First-principles data

the BaWN3(010) surface (space group C2/m, No. 12) (slab thickness = 7.7 Å) was studied in PBEsol, where its surface energy γ equals 0.73 J/m^2.